First-principles data

Task: estimate the r²SCAN result for the (211) surface of Ba2HfTiO6 [Fm-3m].
Answer: surface energy 1.26 J/m2

Q: What does r²SCAN give for La3Co4Si3BI [Imm2] (remark: the magnetic order is undecided)?
A: The net moment is 0.01 μB/atom.

Q: What does r²SCAN give for NiAu3 [P4/mmm]?
A: The largest atomic moment is 0.57 μB, the magnetisation is 0.00 T, the size of the spin polarisation at Fermi level is 0.00 % and the lead of parallel spins over the best other order is -18 meV per magnetic atom.

Task: estimate the HSEsol result for rhombohedral Cu₃TaTeSe₃ [R3m].
Answer: net moment 0.00 μB/atom

Q: What does r2SCAN+rVV10 give for the (010) face of orthorhombic Cs₂Zn₃Se₄ [Ibam]?
A: The surface energy is 0.39 J/m2.

Q: What does r²SCAN give for Zr3Ta6C8 [P-31m] (no spin)?
A: The volume is 12.3 Å³/atom.

Q: What does r²SCAN give for cubic WAl₁₂ [Im3̄]?
A: The net moment is 0.00 μB/atom.

Q: What does r²SCAN give for cubic Sc₂Ti₂O₇ [Fd3̄m]?
A: The theoretical band gap is 2.80 eV.

Task: estimate the r²SCAN result for orthorhombic ordered In₀.₇₅Al₀.₂₅N [Pmn2₁].
Answer: net moment 0.00 μB/atom

Task: estimate the PBEsol result for tetragonal YSc₄SbAs₄ [I4/m].
Answer: net moment 0.00 μB/atom

Q: What does the Wannier-Mott model (on r2SCAN's masses and permittivity) give for MgGa2SiP4 [I-42m] (remark: by the Wannier-Mott model)?
A: The theoretical binding energy of the exciton that the optical gap counts is 0.04 eV.

Task: estimate the r2SCAN+U result for orthorhombic ZnFeCr₄O₈ [F222].
Answer: overpotential of oxygen evolution 0.59 V, free energy of the step from OH to O 1.08 eV, free energy of adsorbed OH 0.50 eV and distance from 1.6 eV of the free energy of the step from OH to O 0.52 eV